DFT results

crystal  system  theory  remark  energy relative to the wurtzite phase [meV per formula unit]
planar-constrained hexagonal h-Zn$_{0.67}$Mg$_{0.33}$O doped with La on 12.5% of cation sites and charge-balanced by 6.25% cation vacancies  cell and ions relaxed to zero stress, single Zn$_{23}$Mg$_{16}$La$_{6}$O$_{48}$ SQS cell  DFT (LDA)  not checked against measurements  80.6
layered hexagonal (held flat) AlN with Mg on 12.5% of the cation sites and Hf on 12.5% of the cation sites, with the dopants confined to every second basal plane  Al$_{36}$Mg$_{6}$Hf$_{6}$N$_{48}$ supercell, cell shape and volume relaxed to zero stress  r²SCAN+rVV10  not checked against measurements  138.9
vacancy-compensated Sn-doped rocksalt Zn$_{0.67}$Mg$_{0.33}$O (Sn on 4.17% and vacancies on 4.17% of all cation sites)  cell and ions relaxed to zero stress, single Zn$_{28}$Mg$_{16}$Sn$_{2}$O$_{48}$ SQS cell  DFT (LDA)  the same calculation in r2SCAN+rVV10 missed its lab check  -14.4
rock salt ZnO with Y on 8.33% of the cation sites and compensating vacancies on 4.17% of the cation sites  stress-free, one quasi-random Zn42Y4O48 cell  DFT-PBEsol  the same calculation in r2SCAN+rVV10 missed its lab check  137.4
layered hexagonal Al$_{0.67}$Sc$_{0.33}$N alloyed with Mg and Hf (4.17% and 4.17% of the cation sublattice, respectively), flat layers imposed  cell and ions relaxed to zero stress, single Al$_{28}$Sc$_{16}$Hf$_{2}$Mg$_{2}$N$_{48}$ SQS cell  HSE06 on r²SCAN+rVV10 geometries  not checked against measurements  44.6
co-substituted layered hexagonal AlN (no buckling allowed) with Si at a cation fraction of 8.33% and C at an anion fraction of 8.33%  cell and ions relaxed to zero stress, single Al$_{44}$Si$_{4}$C$_{4}$N$_{44}$ SQS cell  r²SCAN+rVV10  not checked against measurements  272.4
zb-AlN:Zn,Sn with Zn on 12.5% and Sn on 12.5% of cation sites  cell and ions relaxed to zero stress, single Al$_{36}$Zn$_{6}$Sn$_{6}$N$_{48}$ SQS cell  DFT-PBEsol  not checked against measurements  -2.1
layered hexagonal GaN alloyed with Mg and Sn (4.17% and 4.17% of the cation sublattice, respectively), flat layers imposed  cell and ions relaxed to zero stress, single Ga$_{44}$Mg$_{2}$Sn$_{2}$N$_{48}$ SQS cell  DFT-r2SCAN  not checked against measurements  456.3
Zn+Sn co-substituted rocksalt GaN (cation-site fractions: 16.7% Zn, 16.7% Sn)  cell and ions relaxed to zero stress, single Ga$_{32}$Zn$_{8}$Sn$_{8}$N$_{48}$ SQS cell  HSE06 on r²SCAN+rVV10 geometries  the same calculation in r2SCAN+rVV10 missed its lab check  756.0
vacancy-compensated Ti-doped rocksalt ZnO (Ti on 4.17% and vacancies on 4.17% of all cation sites)  cell and ions relaxed to zero stress, single Zn$_{44}$Ti$_{2}$O$_{48}$ SQS cell  HSE06 on r²SCAN+rVV10 geometries  the same calculation in r2SCAN+rVV10 missed its lab check  201.7
zb-AlN:In,La with In on 12.5% and La on 12.5% of cation sites  cell and ions relaxed to zero stress, single Al$_{36}$In$_{6}$La$_{6}$N$_{48}$ SQS cell  HSE06 on r²SCAN+rVV10 geometries  not checked against measurements  53.1
layered hexagonal (held flat) GaN with Li on 8.33% of the cation sites and Ta on 8.33% of the cation sites  stress-free, one quasi-random Ga40Li4Ta4N48 cell  HSE06 on r²SCAN+rVV10 geometries  not checked against measurements  266.6